DFT results

We ran RPBE//rev-vdW-DF2 on the conversion of surface-bound CH3CH2I to surface-bound CH2CH2I and one H adatom on Rh(111) with acac preadsorbed at an areal density of 1.9 nm⁻² (1.57 nm² cell, acac: acetylacetonate) (remark: an adsorbed state may be short-lived) and found that its activation energy of the reverse reaction from the separately adsorbed products is 0.64 eV.
When the reaction H2* → 2 H* on Ru(10-15) precovered with 1.2 cymene per nm² (1.69 nm² cell, cymene: p-cymene) is calculated with rev-vdW-DF2 (remark: this method missed its lab check on clean surfaces' barriers), the activation energy of the reverse reaction from the separately adsorbed products is 1.10 eV and the transition-state energy relative to the gas-phase reactant is -0.77 eV.